First-principles data

| crystal | space group | case | theory | remark | largest shift of a host atom [Å] |
|---|---|---|---|---|---|
| In5GaP4Sb2 | C222 | neutral P self-interstitial, 24-site supercell | DFT (r2SCAN) | - | 0.532 |
| CaTl2Br4 | P-1 | neutral H interstitial, 35-site supercell | DFT-PBEsol | - | 0.872 |
| Cd3AsCl2Br | Pm | neutral Cl self-interstitial, 28-site supercell | DFT (r2SCAN) | - | 2.499 |
| Pt3CuAl6 | P3m1 | neutral Pt self-interstitial, 40-site supercell | DFT (r2SCAN) | - | 2.926 |
| Ba3Ti2MnO9 | P-3m1 | neutral Mn-on-Ti antisite, 45-atom cell | DFT (r2SCAN) | doubtful: the cells may differ in a second way, such as a distortion that only some of them made, so their differences needn't come from the stated change | 0.120 |
| Bi2Se3 | R-3c | neutral O interstitial, 30-atom cell | DFT-PBEsol | - | 0.635 |
| Sr2PtPd3 | R-3m | neutral H interstitial, 24-site supercell | DFT (r2SCAN) | - | 0.090 |
| Ga3Al5P8 | Amm2 | neutral P interstitial, 32-atom cell | DFT (r2SCAN) | - | 1.104 |
| Ti4ZnN2 | Cmcm | neutral O interstitial, 42-atom cell | DFT (r2SCAN) | - | 0.142 |
| Cd4Hg2SSe5 | R3 | neutral F interstitial, 24-atom cell | DFT (r2SCAN) | - | 0.312 |
| In6PAs2Sb3 | Cm | neutral As interstitial, 24-atom cell | DFT (r2SCAN) | - | 0.787 |
| Nb2SSe3 | P-6m2 | neutral N interstitial, 36-site supercell | r²SCAN+D3(BJ) | - | 0.722 |
| Ba3Sc2ZrO9 | P-3m1 | neutral O self-interstitial, 30-site supercell | DFT (r2SCAN) | - | 0.619 |
| AlB6N7 | C2 | neutral H interstitial, 56-atom cell | hybrid DFT (HSE06) | - | 0.416 |
| TiNbF6 | Fm-3m | neutral Ti self-interstitial, 32-site supercell | DFT (r2SCAN) | - | 0.196 |
| Na3Ba3PBi2 | P31m | neutral F interstitial, 27-atom cell | DFT (r2SCAN) | - | 0.450 |
| BaTeSe | Imm2 | neutral Se monovacancy (next to 2 Te), 36-site supercell | DFT (r2SCAN) | - | 0.426 |
| CaLa2Si2 | P4/mbm | neutral B interstitial, 30-site supercell | DFT (r2SCAN) | - | 0.355 |
| Cs2MnCl6 | Fm-3m | neutral Mn interstitial, 36-atom cell | DFT (r2SCAN) | - | 0.411 |
| CaRuPtSi2 | I-4m2 | neutral Ca self-interstitial, 25-site supercell | DFT (r2SCAN) | - | 1.111 |
| LiYMo3O8 | P3m1 | neutral O monovacancy (next to 1 Li), 26-site supercell | hybrid DFT (HSE06) | - | 0.459 |
| ScTl2BiS4 | P2/m | neutral H interstitial, 32-site supercell | DFT (r2SCAN) | - | 0.318 |
| VPt2Pd | P4/mmm | neutral N interstitial, 32-atom cell | DFT (r2SCAN) | - | 0.157 |
| Zr2O | P-31m | neutral O self-interstitial, 27-site supercell | DFT (r2SCAN) | - | 0.054 |
| RuWO5 | Pmma | neutral Ru-on-W antisite defect, 28-site supercell | DFT (r2SCAN) | - | 0.398 |
| SiP | P-3m1 | neutral Si self-interstitial, 36-site supercell | r²SCAN+D3(BJ) | - | 0.215 |
| Ni3InSn5 | P6/mmm | neutral N interstitial, 27-site supercell | DFT (r2SCAN) | - | 0.404 |
| CaCu2Al | R-3m | neutral Cu self-interstitial, 32-site supercell | DFT (r2SCAN) | - | 0.516 |
| Sc6RuBi2 | P-62m | neutral H interstitial, 27-atom cell | DFT (r2SCAN) | - | 0.328 |
| Cd4Zn2S3Te3 | P3m1 | neutral Cd self-interstitial, 36-site supercell | DFT (r2SCAN) | - | 0.264 |
| W3VS7Te | P3m1 | neutral Te-on-S antisite defect (site 2 of 7), 36-site supercell | r²SCAN+D3(BJ) | - | 0.201 |
| TiSi2C3 | P3m1 | neutral H interstitial, 54-site supercell | DFT (r2SCAN) | - | 0.135 |